compound  symmetry  system  functional  remark  result
ScAl7N8  Cm  interstitial Ni, an ordered alloy  r2SCAN  -  net atomic charge of Ni from Bader analysis, defect charge state +3 0.86 e; net atomic charge of Ni from Bader analysis, defect charge state +2 0.74 e; net atomic charge of Ni from Bader analysis, defect charge state +1 0.29 e; net atomic charge of Ni from Bader analysis, defect charge state 0 -0.25 e; net atomic charge of Ni from Bader analysis, defect charge state -1 -0.94 e; net atomic charge of Ni from Bader analysis, defect charge state -2 -1.45 e
NiCl₂(10-14) with one added NiCl₂ unit  -  added Ni atom (originally bonded to 4 Cl) carrying 1 PMe3, 1.44 nm² cell  r2SCAN+rVV10  another spin state is close in energy  Ni Bader charge 0.91 e; total ligand charge by Bader partitioning 0.37 e; Ni atom outward displacement 0.76 Å; d_min(Ni–surface) 2.21 Å; number of surface bonds retained by the Ni atom 3
InAl7N8  Cm  interstitial Ni, an ordered alloy  r2SCAN  -  net atomic charge of Ni from Bader analysis, defect charge state +2 0.80 e; net atomic charge of Ni from Bader analysis, defect charge state +1 0.28 e; net atomic charge of Ni from Bader analysis, defect charge state 0 -0.40 e
rutile titanium dioxide  -  Ni interstitial defect  r2SCAN  -  net atomic charge of Ni from Bader analysis, defect charge state +4 1.51 e; net atomic charge of Ni from Bader analysis, defect charge state +3 1.39 e; net atomic charge of Ni from Bader analysis, defect charge state +2 1.24 e; net atomic charge of Ni from Bader analysis, defect charge state 0 0.69 e
hexagonal boron nitride  -  Ni interstitial defect  r2SCAN+rVV10  -  net atomic charge of Ni from Bader analysis, defect charge state +2 1.05 e; net atomic charge of Ni from Bader analysis, defect charge state +1 0.70 e; net atomic charge of Ni from Bader analysis, defect charge state 0 0.30 e; net atomic charge of Ni from Bader analysis, defect charge state -2 -0.22 e
GaAl7N8  Cm  Ni on Al's site, an ordered alloy, on the 2a site with 4 N neighbours at a mean 1.90 Å  r2SCAN  -  net atomic charge of Ni from Bader analysis, defect charge state +2 1.21 e; net atomic charge of Ni from Bader analysis, defect charge state +1 1.20 e; net atomic charge of Ni from Bader analysis, defect charge state 0 1.19 e; net atomic charge of Ni from Bader analysis, defect charge state -1 1.02 e; net atomic charge of Ni from Bader analysis, defect charge state -2 0.54 e
arsenic triselenide  C2/m  Ni interstitial defect  r2SCAN+rVV10  -  net atomic charge of Ni from Bader analysis, defect charge state +2 0.67 e; net atomic charge of Ni from Bader analysis, defect charge state +1 0.36 e; net atomic charge of Ni from Bader analysis, defect charge state 0 0.21 e
wurtzite BeO  P63mc  interstitial Ni  r2SCAN  may be far off, from a poor partition  net atomic charge of Ni from Bader analysis, defect charge state +3 1.35 e; net atomic charge of Ni from Bader analysis, defect charge state +2 1.13 e; net atomic charge of Ni from Bader analysis, defect charge state +1 0.56 e; net atomic charge of Ni from Bader analysis, defect charge state 0 -0.19 e; net atomic charge of Ni from Bader analysis, defect charge state -1 -0.18 e; net atomic charge of Ni from Bader analysis, defect charge state -2 -0.21 e